DFT results

At the r2SCAN level, GaAs in F4̄3m (under a constant hydrostatic tension of 2 GPa, in shear on (111) along [11-2], other stresses relaxed, stress and strain counted from the hydrostatic state) shows a shear stress based on instantaneous area at a shear strain γ of 42% of 6.57 GPa, a shear stress based on instantaneous area at a shear strain γ of 45.5% of 6.55 GPa, a shear stress based on instantaneous area at a shear strain γ of 49% of 6.46 GPa and a shear stress based on instantaneous area at a shear strain γ of 52.5% of 6.33 GPa.
According to r2SCAN, W in Im3̄m (under a constant hydrostatic pressure of 8 GPa, in shear on (112) along [-1-11], other stresses relaxed, stress and strain counted from the hydrostatic state) has a shear stress based on instantaneous area at a shear strain γ of 19.2% of 20.0 GPa and a shear stress based on instantaneous area at a shear strain γ of 21% of 19.4 GPa.
According to RPBE, MoSi₂ in I4/mmm (C11b structure, under a constant hydrostatic pressure of 8 GPa, in shear on (110) along [1-11], other stresses relaxed, stress and strain counted from the hydrostatic state) has a shear stress based on instantaneous area at a shear strain γ of 1.4% of 2.66 GPa, a shear stress based on instantaneous area at a shear strain γ of 3.5% of 6.61 GPa, a shear stress based on instantaneous area at a shear strain γ of 7% of 12.9 GPa, a shear stress based on instantaneous area at a shear strain γ of 10.5% of 18.5 GPa, a shear stress based on instantaneous area at a shear strain γ of 14% of 23.1 GPa and a shear stress based on instantaneous area at a shear strain γ of 17.5% of 26.7 GPa.
At the PBEsol level, SiC in F4̄3m (in shear on (111) along [-1-12], other stresses relaxed) shows a shear stress based on instantaneous area at a shear strain γ of 1.4% of 2.15 GPa, a shear stress based on instantaneous area at a shear strain γ of 3.5% of 5.57 GPa, a shear stress based on instantaneous area at a shear strain γ of 7% of 11.7 GPa, a shear stress based on instantaneous area at a shear strain γ of 10.5% of 18.2 GPa, a shear stress based on instantaneous area at a shear strain γ of 14% of 25.1 GPa and a shear stress based on instantaneous area at a shear strain γ of 17.5% of 31.9 GPa.
At the PBEsol level, Si in Fd-3m (under a constant hydrostatic pressure of 4 GPa, in shear on (111) along [11-2], other stresses relaxed, stress and strain counted from the hydrostatic state) shows a shear stress based on instantaneous area at a shear strain γ of 1.4% of 0.73 GPa, a shear stress based on instantaneous area at a shear strain γ of 3.5% of 1.77 GPa, a shear stress based on instantaneous area at a shear strain γ of 7% of 3.23 GPa, a shear stress based on instantaneous area at a shear strain γ of 10.5% of 4.31 GPa, a shear stress based on instantaneous area at a shear strain γ of 14% of 5.04 GPa and a shear stress based on instantaneous area at a shear strain γ of 17.5% of 5.59 GPa.
According to r2SCAN, Ge in Fd3̄m (in shear on (111) along [11-2], other stresses relaxed) has a shear stress based on instantaneous area at a shear strain γ of 1.4% of 0.64 GPa, a shear stress based on instantaneous area at a shear strain γ of 3.5% of 1.57 GPa, a shear stress based on instantaneous area at a shear strain γ of 7% of 2.93 GPa, a shear stress based on instantaneous area at a shear strain γ of 10.5% of 4.10 GPa, a shear stress based on instantaneous area at a shear strain γ of 14% of 4.97 GPa and a shear stress based on instantaneous area at a shear strain γ of 17.5% of 5.56 GPa.
At the r2SCAN level, Ta in Im3̄m (in shear on (110) along [001], other stresses relaxed) (remark: past the first instability in r2SCAN) shows a shear stress based on instantaneous area at a shear strain γ of 38.5% of 15.1 GPa.
At the RPBE level, C in Fd3̄m (in shear on (110) along [001], other stresses relaxed) shows a shear stress based on instantaneous area at a shear strain γ of 1.4% of 7.63 GPa, a shear stress based on instantaneous area at a shear strain γ of 3.5% of 19.0 GPa, a shear stress based on instantaneous area at a shear strain γ of 7% of 37.4 GPa, a shear stress based on instantaneous area at a shear strain γ of 10.5% of 54.7 GPa, a shear stress based on instantaneous area at a shear strain γ of 14% of 69.8 GPa and a shear stress based on instantaneous area at a shear strain γ of 17.5% of 80.6 GPa.
According to r2SCAN, Mo in Im3̄m (in shear on (110) along [1-11], other stresses relaxed) has a shear stress based on instantaneous area at a shear strain γ of 1.4% of 1.89 GPa, a shear stress based on instantaneous area at a shear strain γ of 3.5% of 4.79 GPa, a shear stress based on instantaneous area at a shear strain γ of 7% of 9.21 GPa, a shear stress based on instantaneous area at a shear strain γ of 10.5% of 12.8 GPa, a shear stress based on instantaneous area at a shear strain γ of 14% of 15.2 GPa and a shear stress based on instantaneous area at a shear strain γ of 17.5% of 16.3 GPa.
At the PBEsol level, a periodically ordered alloy containing 1 Sn_Al per 8 Al lattice sites in AlN in P6₃mc (wurtzite structure, neutral Al7SnN8 cell of symmetry P3m1, in shear on (10-10) along [-12-10], other stresses relaxed) shows a shear stress based on instantaneous area at a shear strain γ of 1.4% of 0.72 GPa, a shear stress based on instantaneous area at a shear strain γ of 2.4% of 1.67 GPa, a shear stress based on instantaneous area at a shear strain γ of 3.5% of 2.65 GPa, a shear stress based on instantaneous area at a shear strain γ of 7% of 5.92 GPa, a shear stress based on instantaneous area at a shear strain γ of 10.5% of 8.97 GPa and a shear stress based on instantaneous area at a shear strain γ of 14% of 11.6 GPa.
According to r2SCAN, La₂O₃ in P3̄m1 (A-type structure, in shear on (11-20) along [0001], other stresses relaxed) (remark: the indices depend on the axes' setting, which may be turned 180° about c from the usual one) has a shear stress based on instantaneous area at a shear strain γ of 38.5% of 5.83 GPa.
According to r2SCAN, RuAl in Pm3̄m (in shear on (123) along [11-1], other stresses relaxed) (remark: run without spin, though a magnetic state lies lower at the highest stress) has a shear stress based on instantaneous area at a shear strain γ of 1.4% of 1.45 GPa, a shear stress based on instantaneous area at a shear strain γ of 3.5% of 3.64 GPa, a shear stress based on instantaneous area at a shear strain γ of 7% of 7.40 GPa, a shear stress based on instantaneous area at a shear strain γ of 10.5% of 11.2 GPa, a shear stress based on instantaneous area at a shear strain γ of 14% of 14.7 GPa and a shear stress based on instantaneous area at a shear strain γ of 17.5% of 17.7 GPa.